DFT-r2SCAN predicts that a (10-11) slab of Sc5Sn3 (P63/mcm, hexagonal) (Sc-terminated, with Sn beneath) has an azimuthally averaged tensile surface stress of 0.9 N/m.